r2SCAN meta-GGA gives amorphous Zr55Ni25Ti9P11 (at.%) (remark: a learned potential made the glass) a density ρ of 6.639 g/cc, a mean coordination of 12.0, an average bond length d_avg of 2.954 Å and an E_form of -0.453 eV per atom.
r2SCAN+rVV10 gives amorphous Hf0.62Sr0.38O0.81N0.54 (remark: a learned potential made the glass) a density ρ of 7.589 g/cc, an E of 106 GPa, an avg. CN of cations of 5.77, an average bond length d_avg of 2.317 Å and an E_form of -2.72 eV per atom.
r2SCAN+rVV10 predicts that amorphous Si77Sr23 oxide (remark: a learned potential made the glass) has a density ρ of 2.851 g/cc, an E of 61.7 GPa, an avg. CN of cations of 4.61, an average bond length d_avg of 1.949 Å and an E_form of -3.07 eV per atom.
r2SCAN+rVV10 predicts that amorphous Ge20Sn6Te74 (remark: a learned potential made the glass) has a density ρ of 5.526 g/cc, an E of 20.4 GPa, a mean coordination of 2.61, an average bond length d_avg of 2.752 Å and an E_form of 0.0378 eV per atom.
a learned potential predicts that amorphous Si oxynitride with 40% N has a density ρ of 2.625 g/cc, a number density of atoms of 78.90 atoms/nm³ and a cation coordination number (average) of 3.998.
r2SCAN+rVV10 predicts that amorphous In2O3–SnO2–Ga2O3–ZnO (29.2 mol% In2O3, 35 mol% SnO2, 16.8 mol% Ga2O3, 19 mol% ZnO) (remark: a learned potential made the glass) has a density ρ of 6.362 g/cc, an E of 115 GPa, an avg. CN of cations of 5.26, an average bond length d_avg of 2.061 Å and an E_form of -1.80 eV per atom.
r2SCAN+rVV10 predicts that amorphous SiO2–ZrO2–B2O3–P2O5 (66.3 mol% SiO2, 21.3 mol% ZrO2, 9 mol% B2O3, 3.4 mol% P2O5) (remark: a learned potential made the glass) has a density ρ of 2.710 g/cc, an E of 56.5 GPa, an avg. CN of cations of 4.13, an average bond length d_avg of 1.692 Å and an E_form of -2.97 eV per atom.
r2SCAN+rVV10 predicts that amorphous In2O3–SnO2–ZnO–GeO2 (39.9 mol% In2O3, 26.6 mol% SnO2, 23.8 mol% ZnO, 9.8 mol% GeO2) (remark: a learned potential made the glass) has a density ρ of 6.524 g/cc, an E of 110 GPa, an avg. CN of cations of 5.45, an average bond length d_avg of 2.101 Å and an E_form of -1.75 eV per atom.
r2SCAN+rVV10 gives amorphous SiO2–Al2O3–MgO (71.3 mol% SiO2, 14.9 mol% Al2O3, 13.8 mol% MgO) (remark: a learned potential made the glass) a density ρ of 2.442 g/cc, an E of 81.5 GPa, an avg. CN of cations of 4.15, an average bond length d_avg of 1.721 Å and an E_form of -3.00 eV per atom.
a learned potential gives amorphous Ge15Sb22Se63 (at.%) a density ρ of 4.619 g/cc, a number density of atoms of 31.82 atoms/nm³ and a mean coordination number ⟨r⟩ of 2.591.
r2SCAN+rVV10 gives amorphous Ta2O5–Al2O3 (77 mol% Ta2O5, 23 mol% Al2O3) (remark: a learned potential made the glass) a density ρ of 6.703 g/cc, an E of 87.0 GPa, an avg. CN of cations of 5.24, an average bond length d_avg of 1.918 Å and an E_form of -3.05 eV per atom.
r2SCAN+rVV10 gives amorphous Ta2O5–Al2O3–WO3–TiO2 (43.2 mol% Ta2O5, 16.8 mol% Al2O3, 30.4 mol% WO3, 9.6 mol% TiO2) (remark: a learned potential made the glass) a density ρ of 6.151 g/cc, an E of 72.8 GPa, an avg. CN of cations of 5.16, an average bond length d_avg of 1.895 Å and an E_form of -2.87 eV per atom.